First-principles data

Crystal, Symmetry, Case, Theory, Result
ordered Ga0.75Al0.25N, Cm, "vacancy on the N sublattice, site 2a at 0.44 0 0.77", DD-RSH-CAM, charge-state transition level (+3/+2) referenced to the VBM 0.80 eV; charge-state transition level (+3/+2) under the CBM 3.47 eV; charge-state transition level (+2/+1) referenced to the VBM 0.85 eV; charge-state transition level (+2/+1) under the CBM 3.41 eV; charge-state transition level (+1/0) referenced to the VBM 3.75 eV; charge-state transition level (+1/0) under the CBM 0.51 eV
Ag2GeTe2S, Cmc21, N on the Te site, r²SCAN+rVV10 with HSE06 band edges, charge-state transition level (0/−1) referenced to the VBM 0.05 eV; charge-state transition level (0/−1) under the CBM 0.63 eV
MgZnSn2As4, I-4, "Sb on the Sn site, site 2b at 0 0 0.5", HSE06, charge-state transition level (+1/0) referenced to the VBM 0.97 eV; charge-state transition level (+1/0) under the CBM 0.00 eV
Na2CaP2S6·8H2O, C2/c, "F on the O site, site 8f at 0.01 0.04 0.65", r²SCAN+rVV10 with HSE06 band edges, charge-state transition level (+1/−1) referenced to the VBM 2.12 eV; charge-state transition level (+1/−1) under the CBM 2.35 eV